compound & symmetry & system & method & remark & result \\
\hline
Mg2RhIn3 & Pmma & neutral Mg-on-Rh antisite, 24-atom cell & r2SCAN & - & density of states N(E) averaged over approximately E$_F$ ± 0.4 eV 0.284 states/eV per atom \\
FeSn & - & (10-11) film, about 8 Å thick, with Ge for the outermost Sn & HSE06 & - & density of states N(E) averaged over approximately E$_F$ ± 0.2 eV 0.265 states/eV per atom; spin polarization near the Fermi level 18.33 %; maximum spin magnetic moment on a single atom 2.931 Bohr magnetons \\
Hf$_2$PdSi$_2$ & C2/m & - & PET-OMat-S (machine-learned potential) & - & V/N 17 Å3/atom \\
Pt3In2 & P63/mmc & Ca substituting for Pt, 1 in 24 & r2SCAN+SOC & - & density of states N(E) averaged over approximately E$_F$ ± 0.4 eV 0.279 states/eV per atom \\
Fe$_2$IrCo$_2$NiGa$_2$ & P$\bar{4}$m2 & - & PBEsol & - & unit-cell parameter a 3.815 angstrom; unit-cell parameter c 6.518 angstrom \\
La$_2$Fe$_2$Al$_2$C(010) surface & C2/m & 8.4-Å-thick slab & HSE06 & - & E$_{vac}$ − E$_F$ 3.7 eV \\
Ti2Mo3Si4 & P21/c & - & r2SCAN & - & unit-cell parameter a 6.560 angstrom; b 6.632 angstrom; unit-cell parameter c 6.420 angstrom \\
In$_2$GaP$_2$As(100) surface & I$\bar{4}$m2 & 4.1-Å-thick slab & LDA & - & electron affinity (EA) 4.0 eV \\
MoRh7 & Fm-3m & neutral C interstitial, 32-atom cell & vdW-DF-cx & - & density of states N(E) averaged over approximately E$_F$ ± 0.4 eV 1.153 states/eV per atom \\
Ti2VC & P63/mmc & (11-20) surface, 4.4 Å film & PBEsol & - & density of states N(E) averaged over approximately E$_F$ ± 0.2 eV 0.860 states/eV per atom \\
Ca3PdAl3Ge2 & P31m & Ga substituting for Ge, 1 in 6 & SG4 & - & density of states N(E) averaged over approximately E$_F$ ± 0.4 eV 0.409 states/eV per atom \\
O3-NaCoO2 & R-3m & (11-20) surface, 5.8 Å film & LDA+U & doubtful: it includes the strain energy of another functional's geometry & surface energy γ 2.5 J m-2 \\
GaAl$_2$BAs$_4$ & Pmm2 & neutral B antisite on the Ga site, 64-atom simulation cell & B3PW91 & - & computed widest band gap in the vicinity of the Fermi level 1.817 eV; computed HOMO-LUMO gap 1.817 eV \\
MnAu14Ge & Amm2 & - & r2SCAN & - & density of states N(E) averaged over approximately E$_F$ ± 0.4 eV 0.338 states/eV per atom; spin polarization near the Fermi level -3.89 %; maximum spin magnetic moment on a single atom 4.370 Bohr magnetons \\
MoSi$_2$ & Pnma & Al dopant on a Si site (10-fold site), 1/16 substitution & r2SCAN+D3(BJ)-ATM+SOC & - & density of states N(E) averaged over approximately E$_F$ ± 0.4 eV 0.153 states/eV per atom \\
BaO & - & (10-10) film, about 8 Å thick, with Ca for the outermost Ba & SCAN+rVV10 & - & ionization potential (IP) 3.8 eV \\